According to PBEsol, the (11$\bar{2}$0) Cd$_{2}$STe surface in P3m1, #156 (slab thickness = 8.6 Å) (remark: doubtful: it includes the strain energy of another functional's geometry) has a γ$_{surf}$ of 0.21 J m-2.
At the PBEsol level, the (101) titanium diantimonide surface in I4/mcm, #140 (slab thickness = 8.7 Å) shows a γ$_{surf}$ of 1.08 J m-2.
According to MACE-MPA-0 (machine-learned potential), the (110) Al$_{2}$CuAg surface in P4mm, #99 (slab thickness = 4.0 Å) has a γ$_{surf}$ of 0.93 J m-2.
At the r2SCAN level, the (11$\bar{2}$0) MoSiC$_{2}$ surface in P3m1, #156 (slab thickness = 7.8 Å) shows a γ$_{surf}$ of 2.04 J m-2.
At the SevenNet-l3i5 (machine-learned potential) level, the (11$\bar{2}$0) BiGaZnNi surface in P3m1, #156 (slab thickness = 8.1 Å) shows a γ$_{surf}$ of 0.46 J m-2.
According to PBEsol, the (010) surface of Al5PAs3Sb in Cm (8.1 Å film) has a γ$_{surf}$ of 0.77 J m-2.
At the PBE+D3(BJ) level, the (11$\bar{2}$0) CdMgSe$_{2}$ surface in R3m, #160 (slab thickness = 4.3 Å) (remark: doubtful: it includes the strain energy of another functional's geometry) shows a γ$_{surf}$ of 0.54 J m-2.
At the r2SCAN level, the (001) W$_{2}$VSi$_{6}$ surface in Immm, #71 (slab thickness = 9.5 Å) (remark: doubtful: it includes the strain energy of another functional's geometry) shows a γ$_{surf}$ of 2.97 J m-2.
At the PET-OMat-S (machine-learned potential) level, the (100) surface of SrCu2Sb2 in P4/nmm (11.5 Å film) shows a γ$_{surf}$ of 0.52 J m-2.
According to PET-OMat-S (machine-learned potential), the (100) MoNbAs$_{2}$ surface in Imm2, #44 (slab thickness = 10.0 Å) has a γ$_{surf}$ of 1.64 J m-2.
According to PET-OMAD-S (machine-learned potential), the (100) surface of Ru3Ir in Imm2 (8.1 Å film) has a γ$_{surf}$ of 3.64 J m-2.
According to optB88-vdW, the (010) TiZr$_{2}$HfN$_{2}$ surface in Amm2, #38 (slab thickness = 7.6 Å) (remark: doubtful: it includes the strain energy of another functional's geometry) has a γ$_{surf}$ of 2.51 J m-2.
According to PBE, the (10$\bar{1}$0) wurtzite cadmium telluride surface (slab thickness = 8.1 Å) has a γ$_{surf}$ of 0.17 J m-2.
According to PBE, the (001) CrB-type zirconium monosilicide surface (slab thickness = 5.7 Å) has a γ$_{surf}$ of 1.75 J m-2.
At the MACE-MPA-0 (machine-learned potential) level, the (110) VNbO$_{4}$ surface in I4$_{1}$md, #109 (slab thickness = 7.0 Å) shows a γ$_{surf}$ of 0.92 J m-2.
According to PBE+D3, the (11$\bar{2}$0) CuPt-ordered GaInAs$_{2}$ surface (slab thickness = 8.4 Å) (remark: doubtful: it includes the strain energy of another functional's geometry) has a γ$_{surf}$ of 0.62 J m-2.